Computed values

formula  symmetry  case  method  remark  result
bare monoclinic HfO2(001)  -  Si atom (in F3Si; bonded to 3 F, and to O of the surface) of reacted SiF4 (split into F3Si (on Hf and O) and F (on Hf)), coverage 0.95 per nm²  r2SCAN on r2SCAN+rVV10 geometries  the surface is metastable, as it has a lower form; other products may be lower  ground-state Bader charge of Si 3.25 e; Bader charge of Si with the core hole (hole charge included) 3.56 e; screening electrons gained by the adsorbate with the core hole (Bader count, which overstates charge transfer) 0.33
clean cubic TaN(100) in a distorted geometry  -  Si atom (bonded to 4 O, and to N of the surface) of intact adsorbed Si(OEt)4, θ = 0.65 nm⁻²  r2SCAN on r2SCAN+rVV10 geometries  the thin slab distorts; the surface is metastable, as it has a lower form  ground-state Bader charge of Si 3.13 e
4H-SiC  P63mc  B on Si's site next to C on Si's site, 4H polytype, charge +1, on the Si site with 4 C at 1.88 to 1.89 Å, atom: Si with 4 C at 1.86 to 1.95 Å, 3.1 Å from the defect  DFT (r2SCAN)  -  ground-state Bader charge of Si 2.71 e; change in Si Bader charge relative to the perfect crystal -0.03 e
zircon-type hafnium(IV) silicate  -  defect pair of a vacant oxygen site and the hydrogen interstitial (Va_O–H_i), charge +1, atom: Si with 1 H at 1.52 Å and 3 O at 1.61 Å, 1.5 Å from the defect  DFT (r2SCAN)  the H fills the vacancy  ground-state Bader charge of Si 3.09 e; change in Si Bader charge relative to the perfect crystal -0.10 e